According to r²SCAN, the (21-30) surface of Lu2ReSi3 (P63/mmc) has a work function of 3.52 eV.
According to r²SCAN, a (101)-oriented HoPd2Si surface (No. 62) has a work function of 3.19 eV.
At the r²SCAN level, a (001)-oriented ReAl surface (No. 129) shows a work function of 2.60 eV.
At the r²SCAN level, the (100) surface of Ta3W8N18 (Amm2) shows a work function of 6.89 eV.
At the r²SCAN level, a (211)-oriented Co4ZnAl3 surface (No. 229) (nonmagnetic calculation) shows a work function of 4.63 eV.
At the r²SCAN level, a (110)-oriented Ac3BeN3 surface (No. 123) shows a work function of 2.24 eV.
According to r²SCAN, a (130)-oriented HfZr2P surface (No. 86) has a work function of 3.79 eV.
At the r²SCAN level, a (021)-oriented MnCo2B surface (No. 62) shows a work function of 4.39 eV.
At the r²SCAN level, a (10-14)-oriented Ta4N3 surface (No. 166) shows a work function of 4.03 eV.
According to r²SCAN, a (101)-oriented Ti2BN surface (No. 63) has a work function of 3.59 eV.
At the r²SCAN level, the (010) surface of NbGaGe (Cmcm) shows a work function of 4.22 eV.
At the r²SCAN level, a (210)-oriented La3SiN surface (No. 221) shows a work function of 2.44 eV.
According to rev-vdW-DF2, a (102)-oriented InBi surface (No. 129) has a work function of 4.29 eV.
At the r²SCAN level, a (010)-oriented TaNi2Ir surface (No. 63) (nonmagnetic calculation) shows a work function of 4.92 eV.
According to r²SCAN, the (150) surface of Hf2ZrAlN (Cmcm) has a work function of 3.55 eV.
According to r²SCAN, a (11-20)-oriented Hf2Al surface (No. 194) has a work function of 4.30 eV.